Computed values

Formula	Space group	System	Functional	Remark	Relaxation volume [Å3]	Strain derivative of the formation energy under tensile biaxial strain in the (001) plane [meV/%]	Strain coefficient of the formation energy for uniaxial stress along [100], tension positive [meV/%]
L12 ScAl$_3$	Pm$\bar{3}$m, no. 221	substitutional Ga on the Sc site	DFT (PBEsol)	not checked against measurements	2.4	-21	-9